Computed values

| Compound | Symmetry | System | Method | Remark | Result |
|---|---|---|---|---|---|
| baddeleyite (zirconium oxide) | - | Zr-site Fe, charge 0, spin 2, about C1 symmetry, nucleus: O with 3 Zr at 2.10 to 2.20 Å and 1 Fe at 2.31 Å, 2.31 Å from the atom with the most spin | r2SCAN on HSE06 geometries | the ground state is unsure | quadrupole coupling eQVzz/h of ¹⁷O -1.37 MHz; net spin on the atom (in its Voronoi cell) 0.059 electrons |
| α-quartz silicon(IV) oxide | P3221, #154 | pair made of Si-site Sn and Si-site B, charge 0, spin 1/2, about C1 symmetry, nucleus: O with 2 Si at 1.60 to 1.61 Å, 4.34 Å from the atom with the most spin | r2SCAN on HSE06 geometries | - | quadrupole coupling eQVzz/h of ¹⁷O -5.33 MHz; net spin on the atom (in its Voronoi cell) 0.024 electrons |
| monoclinic gallia | - | pair made of an interstitial H atom and O-site C, charge 0, spin 1/2, on the O site with 3 Ga at a mean 1.91 Å, about Cs symmetry, nucleus: O with 4 Ga at 1.87 to 2.09 Å, 2.87 Å from the atom with the most spin, mean of 2 alike | r2SCAN on HSE06 geometries | this charge is never the stable one | quadrupole coupling eQVzz/h of ¹⁷O -2.48 MHz; net spin on the atom (in its Voronoi cell) 0.029 electrons |
| bixbyite yttrium(III) oxide | - | Y vacancy, charge +1, spin 1, on the Y site with 6 O at a mean 2.28 Å, about C1 symmetry, nucleus: O with 3 Y at 2.15 to 2.23 Å, 3.14 Å from the atom with the most spin | PBEsol on HSE06 geometries | the state is in doubt; the sign means little, as η is near 1 | quadrupole coupling eQVzz/h of ¹⁷O 1.59 MHz |
| sinoite (disilicon dinitride oxide) | - | silicon–oxygen divacancy, charge -1, spin 1/2, about C1 symmetry, nucleus: O with 2 Si at 1.61 to 1.63 Å, 2.79 Å from the atom with the most spin | r2SCAN on HSE06 geometries | - | quadrupole coupling eQVzz/h of ¹⁷O -5.18 MHz; net spin on the atom (in its Voronoi cell) -0.001 electrons |
| α-aluminium oxide | - | Al-site Ge, charge -2, spin 1/2, about C3 symmetry, nucleus: O with 3 Al at 1.80 to 1.88 Å and 1 Ge at 2.05 Å, 2.05 Å from the atom with the most spin, mean of 3 alike | r2SCAN on HSE06 geometries | this charge is never the stable one | quadrupole coupling eQVzz/h of ¹⁷O -2.30 MHz; net spin on the atom (in its Voronoi cell) 0.022 electrons |
| HfZrO4 | Pc | vacancy of O next to a vacancy of O, polar orthorhombic phase, Hf and Zr in alternate (001) planes, charge +1, spin 1/2, on the O site with 1 Hf and 2 Zr at a mean 2.11 Å and the O site with 2 Hf and 2 Zr at a mean 2.19 Å, about C1 symmetry, nucleus: O with 2 Hf at 2.06 to 2.11 Å and 1 Zr at 2.11 Å, 3.29 Å from the atom with the most spin | r2SCAN on HSE06 geometries | - | quadrupole coupling eQVzz/h of ¹⁷O 1.05 MHz; net spin on the atom (in its Voronoi cell) 0.036 electrons |
| m-hafnium dioxide | - | pair made of an interstitial H atom and Hf-site Al, charge +1, spin 1/2, about C1 symmetry, nucleus: O with 3 Hf at 2.05 to 2.15 Å, 2.61 Å from the atom with the most spin | r2SCAN on HSE06 geometries | a lower, rearranged state exists; the sign means little, as η is near 1 | quadrupole coupling eQVzz/h of ¹⁷O -1.11 MHz |